Calculations on a (001) slab of Hf2V2C3 (C2/m, no. 12) (10.0 Å film) with DFT (PBEsol) yield a surface energy of 2.51 J/m².
With DFT (LDA), we obtain for the (100) surface of Nb2Rh (I4/mcm) (12.4 Å film) (remark: doubtful: it includes the strain energy of another functional's geometry) a surface energy of 2.69 J/m².